DFT results

According to DFT (r2SCAN), orthorhombic GaAl<sub>4</sub>As<sub>4</sub>Sb [Imm2, orthorhombic] (-1.5% (001) biaxial strain) (remark: doubtful) has an orientationally averaged effective hole mass (harmonic average) of 0.252 m₀.
At the DFT (r2SCAN) level, orthorhombic SrAg<sub>2</sub>GeS<sub>4</sub> [Pmn2<sub>1</sub>, orthorhombic] (+3% (100) biaxial strain) shows an orientationally averaged effective hole mass (harmonic average) of 1.014 m₀, an energy relative to the unstrained structure of 3.672 meV/atom and a direction-averaged in-plane stress σ<sub>ip</sub> (positive for tension) of 0.808 GPa.